DFT results

Q: What does r2SCAN on r2SCAN+rVV10 geometries give for an F atom (bonded to Hf of the surface) of reacted F2 (split into 2 × F (on Hf)) on amorphous HfO₂ surface with F at an areal density of 6.7 atoms/nm² (adsorption density 0.84 nm⁻²) (remark: one small patch, and a learned potential made the glass; the surface is metastable, as it has a lower form; other products may be lower)?
A: The atoms-in-molecules (AIM) charge on F in the ground state is -0.70 e, the Bader charge on F in the core-hole state, including the charge of the hole is 0.04 e and the Bader electrons gained by the adsorbate upon core-hole creation (overestimates the charge transfer) is 0.27.

Q: What does HSE06 + one-dimensional multiphonon theory give for the (Al_Si–Zr_Si) defect complex in quartz (SiO₂) [P3₂21] (N↑ − N↓ equivalent to 1 μB at q = 0 and 0 μB at q = -1) (remark: the pair isn't bound at some charges; from an extrapolated curve; near or past the s-wave limit, so it only shows fast capture; depends on where the coupling is taken; such values missed their lab check badly, and real capture can be far faster)?
A: The σp (direct multiphonon, 300 K, q = -1) is 2.6e-13 cm², the σp (direct multiphonon, 150 K, q = -1) is 4.3e-13 cm², the σp (direct multiphonon, 450 K, q = -1) is 2.2e-13 cm², the hole capture coefficient Cp at 300 K by direct multiphonon capture, initial charge state -1 is 1.5e-06 cm³/s and the Ea of the hole-capture cross-section σp(T) around 300 K (initial charge state q = -1) is -0.01 eV.